amorphous gallium-zinc oxide (1:5 Ga:Zn), Zn atom (bonded to 4 O; 3.90 Å from the defect) at an O vacancy (charge +2; the missing O was bonded to 1 Ga and 3 Zn; nearest metals Zn at 2.3 Å, Zn at 2.4 Å, Zn at 2.5 Å, Ga at 3.1 Å and Zn at 3.4 Å) / DFT (r2SCAN) (remark: such values missed their lab check; a learned potential made the glass; includes a lasting rearrangement of the glass) / quadrupole coupling C_Q of ⁶⁷Zn: 16.9 MHz / field-gradient asymmetry η: 0.79
InP, Rh(In), total spin moment of 2 μB in the 0 charge state and 3 μB in the -1 charge state / DD-r²SCAN + one-dimensional multiphonon theory with HSE06 coupling (remark: the spin is unsure; from an extrapolated curve; other routes probably dominate; such values missed their lab check badly, and real capture can be far faster) / direct multiphonon capture cross-section at 300 K (hole capture at charge -1): 2.6e-21 cm²
V_O near the SiO2/Al0.25Ga0.75N interface on the polar faces of Al0.25Ga0.75N, Al0.25Ga0.75N(000-1)/a-SiO2, N face, interface 2, 5.8 Å into a-SiO2, site coordinated by 2 Si, Fermi energy at the Al0.25Ga0.75N valence-band edge, vs. O2 molecules / DFT (r2SCAN) (remark: one site in one model; not checked against measurements) / formation energy (charge 0): 5.43 eV
amorphous In2O3, O atom (bonded to 4 In; 3.02 Å from the defect) at an O vacancy with one H 2.6 Å away (charge -1; as H on metal; the missing O was bonded to 4 In; the metals nearest to the vacant site are In at 1.8 Å, In at 2.1 Å, In at 2.3 Å, In at 3.0 Å and In at 3.9 Å) / DFT (r2SCAN) (remark: such values missed their lab check; a learned potential made the glass; it may ionize in a larger cell; metals trap two of the electrons, and in HSE06 such forms are almost never as stable as charge +1) / quadrupole coupling C_Q of ¹⁷O: 5.43 MHz / field-gradient asymmetry η: 0.50
elementary step (CH3)2NNH2* → CH3N(CH2)NH2* + H* on PF3-covered Ru(0001) with 2.9 preadsorbed PF3 per nm², lateral cell area: 1.02 nm² / rev-vdW-DF2 / C-H distance in the transition state (breaking bond): 1.49 Å / magnitude of the transition state's imaginary frequency (rigid slab): 995 cm-1 / net Bader charge on the adsorbate in the transition state: 0.14 e / zero-point correction to the forward barrier: -0.15 eV
fluorinated (-111)-oriented surface of monoclinic-phase HfO2 with fluorine at 18.3 atoms per square nanometre, one impact of a neutral 25 eV Kr atom, normal incidence at 0 K, aimed 0.1 Å off the highest Hf, the path missing an F 1.8 Å above the top by 0.54 Å and a top-level Hf by 0.10 Å, z measured downward from the host's highest atom, negative above it / r²SCAN molecular dynamics (remark: one trajectory, not a mean) / gain in potential energy (at 91.4 fs): 10.68 eV / gain in potential energy (at 125.5 fs): 14.27 eV / gain in potential energy (at 156.8 fs): 13.84 eV / gain in potential energy (at 210.2 fs): 10.37 eV / gain in potential energy (at 237.2 fs): 10.77 eV / gain in potential energy (at 279.2 fs): 9.29 eV
diamond-cubic Ge in Fd-3m, C on Ge's site next to N on Ge's site, in its lowest form at each charge / DD-r²SCAN / transition level above valence band (0/-1): 0.30 eV / pressure coefficient of the transition level's height above the valence band (0/-1): -4 meV/GPa / pressure coefficient of the transition level's depth below the conduction band (0/-1): 52 meV/GPa
NiAl in Pm-3m, Zn randomly substituted for Al, Al-site fraction 24%, overall site fraction 11.8/100 / r²SCAN on PBEsol geometries / density of states at the Fermi level: 0.47 states/(eV atom)
Al2SiO5 film on the GaN(0001) substrate, N atom (bonded to 1 H at 1.01 Å and 3 Ga at 1.95 to 1.96 Å; bonded to the added H; 6.4 Å into the GaN from the interface at the N face (000-1) of GaN) at interstitial H (charge +1; 5.4 Å into the GaN from the interface at the N face (000-1) of GaN) in a stack / HSE06 ΔSCF (remark: atoms' shifts narrowly missed their lab check; one small model of the interface) / core-level N 1s binding-energy shift (relative to the mean line inside the GaN without the defect): 1.32 eV
metathesis reaction SiCl2(CH2CH3)2 + Zn(C2H5)2 → SiCl(CH2CH3)3 + Zn(C2H5)Cl in the gas phase / ωB97M-V//ωB97X-D3(BJ) / Eckart tunneling factor at the highest transition state (100 °C): 1 / Eckart tunneling factor at the highest transition state (200 °C): 1 / Eckart tunneling factor at the highest transition state (300 °C): 1 / Eckart tunneling factor at the highest transition state (400 °C): 1
bare (0001)-oriented cobalt surface, surface Co atom (bonded to 9 Co, and to Cl and Ta of the adsorbate; 0.1 Å above the adsorbate-free surface's top heavy atom) beside the adsorbed product of the step TaCl5 → TaCl4* + Cl*, adsorbed at a surface density of 1.19 × 10¹⁴ per cm² / RPBE ΔSCF on r²SCAN+rVV10 geometries (remark: its lab check passed, but had no case like this; the product may have lower forms; about the mean of a spin-split line) / core-level Co 2p3/2 binding-energy shift (relative to the substrate's own line): -0.17 eV
Si4O5N2 in non-crystalline form, reaction Si-O + HBr → Si-Br + H-O of one molecule with one Si-O bond, TS structure, for one Si–O bond (1.62 Å, Si–O–Si angle 132°) chosen for a low-lying TS, with 2 O and 2 N around the attacked Si and 2 Si around the leaving O / r²SCAN+rVV10 (remark: a learned potential made the glass; the attacked bond doesn't fully break) / imaginary wavenumber with the rest of the glass held still: 32 cm-1 / distance from the attacked Si to the leaving O: 1.78 Å / distance from the attacked Si to the molecule's Br: 2.64 Å / distance from the molecule's Br to the transferred H: 2.04 Å / distance from the leaving O to the transferred H: 1.03 Å
amorphous oxide with a metal composition of In:Ga:Zn = 1:2:1, O atom (bonded to 1 In and 2 Ga; 2.53 Å from the defect) at an O vacancy holding one H (charge -1; as H on metal; the missing O was bonded to 1 In and 2 Ga; nearest metals Ga at 1.9 Å, Ga at 1.9 Å, Zn at 3.0 Å, Ga at 3.1 Å and Ga at 3.2 Å) / LAK on r²SCAN geometries (remark: such values missed their lab check; a learned potential made the glass; it may ionize in a larger cell; metals trap two of the electrons, and in HSE06 such forms are almost never as stable as charge +1; includes a lasting rearrangement of the glass) / quadrupole coupling C_Q of ¹⁷O: 4.71 MHz
gaseous Rh(iPr-amd)(C2H4), name: (N,N'-diisopropylacetamidinato)(ethylene)rhodium / ωB97M-V without VV10//ωB97X-D3(BJ) (remark: not checked against measurements) / mean static electronic polarizability: 26.1 Å³
amorphous In-Ga-Zn oxide (In:Ga:Zn = 3:2:1), O atom (of a hydroxyl; neighbours Ga at 2.07 Å (which has 4 O), In at 2.20 Å (6 O), In at 2.26 Å (7 O); H at 0.979 Å; 0.98 Å from the defect) at interstitial H (charge -1; as a hydroxyl; nearest metals Ga at 2.6 Å, Ga at 2.6 Å, In at 2.6 Å, Ga at 2.6 Å and In at 2.7 Å) / HSE06 on r²SCAN geometries (remark: such values missed their lab check; a learned potential made the glass; it may ionize in a larger cell; metals trap two of the electrons, and in HSE06 such forms are almost never as stable as charge +1) / quadrupole coupling C_Q of ¹⁷O: -5.71 MHz / field-gradient asymmetry η: 0.59
bare α-Al2O3(0001), reaction SiH2Cl2 → SiH2Cl* + Cl* (dissociative adsorption), lateral cell size 1.37 nm² / r²SCAN+rVV10 / change in the cell's outward dipole (with the products adsorbed, from the surface before the step): -0.33 e Å
subsurface sulfur occupying an interstitial position in Si-terminated tetragonal WSi2(112), most stable subsurface site at depths of 2.15 to 4.3 Å, 1.2 S per nm² / rev-vdW-DF2 (remark: metastable, as a structure with a displaced host atom lies over 1 eV lower) / height of S above the clean surface's top atoms: -4.09 Å / distance from S to the nearest Si: 2.13 Å / distance from S to the nearest W: 2.24 Å / Bader charge of S: -1.58 e
wurtzite ZnO in P63mc, Ag on Zn's site next to N on O's site, charge +2, spin 1, about Cs symmetry, nucleus: O with 4 Zn at 1.90 to 2.01 Å, 2.86 Å from the atom with the most spin, mean of 2 alike / DD-PBE0 on HSE06 geometries / isotropic ¹⁷O hyperfine coupling a: -4.37 MHz / axial ¹⁷O hyperfine coupling b (A∥ = a + 2b): -1.66 MHz / quadrupole coupling eQVzz/h of ¹⁷O: -1.52 MHz / net spin on the atom (in its Voronoi cell): 0.020 electrons
cuprite Cu2O, Ir(Cu), each chemical potential set to the energy per atom of the pure element / rev-vdW-DF2 with HSE06 band edges (remark: not checked against measurements) / formation energy with Fermi level in mid gap: 2.45 eV / most stable charge with Fermi level in mid gap: 0.00 e
bare (110)-oriented tantalum surface, surface Ta atom (bonded to 10 Ta, and to 2 Cl and Si of the adsorbate; 0.2 Å above the adsorbate-free surface's top heavy atom; one of 3 alike) beside reacted Si2Cl6 (split into ClSi (on Ta), 5 × Cl (on Ta) and Si (on Ta)), adsorbed at a surface density of 0.81 × 10¹⁴ per cm² / r²SCAN+rVV10 (remark: other products may be lower) / shortest bond length Ta-Ta: 2.84 Å / longest bond length Ta-Ta: 3.40 Å / shortest bond length Ta-Cl (to the adsorbate): 2.58 Å / longest bond length Ta-Cl (to the adsorbate): 2.64 Å / bond length Ta-Si (to the adsorbate): 2.84 Å
TS2 for Si–N bond cleavage in Si(NHSiH3)2(NH2)–NH2 (silicon nitride cluster model) by H2F3⁻ in water, 3 further explicit waters, etchant at 1 mol/L, associative path; at this point: Si-N breaks / B3LYP-D4/C-PCM / Si-N distance (bond to the leaving group): 3.297 Å / magnitude of the imaginary frequency: 71 cm-1
SiO2/Si(001) interface (model 2), Si dangling bond (backed by three Si, a centre of the Pb family) with added H near the interface, at a depth of 1.1 Å in the Si from interface 1 / DFT (r2SCAN) (remark: one site in one model; a lower structure may be missing; the same calculation in HSE06 missed its lab check) / binding energy (positive if bound) relative to a free H atom (charge 0 before and after): 3.36 eV / binding energy (positive if bound) relative to a free H atom (Fermi level at the VBM of Si): 3.36 eV / binding energy (positive if bound) relative to a free H atom (Fermi level at mid-gap of Si): 3.36 eV / binding energy (positive if bound) relative to a free H atom (Fermi level at the CBM of Si): 3.33 eV
amorphous indium-zinc oxide (5:1 In:Zn), Zn atom (bonded to 5 O; to 4 O without the defect; 3.47 Å from the defect) at interstitial H (charge -1; as a hydroxyl; nearest metals In at 2.6 Å, In at 2.7 Å, In at 2.7 Å, In at 3.0 Å and In at 3.1 Å) / HSE06 on r²SCAN geometries (remark: such values missed their lab check; a learned potential made the glass; it may ionize in a larger cell; metals trap two of the electrons, and in HSE06 such forms are almost never as stable as charge +1; includes a lasting rearrangement of the glass) / quadrupole coupling C_Q of ⁶⁷Zn: 24.1 MHz
Al3Ti in I4/mmm, free-standing [100] NW (diameter 1.58 nm), D0₂₂ phase, 48 atoms per 1D unit cell, Al36Ti12 / PBEsol on rescaled r²SCAN geometries (remark: functionals differ widely on its moments) / density of states at the Fermi level: 0.677 states/(eV atom)